LuLi4Ag intermetallic in No. 191; DFT-PBEsol (remark: doubtful: the cell and its end members may not have kept one structure); energy of mixing from LuAg5 and LuLi5 in the C2/m structure -49.49 meV/atom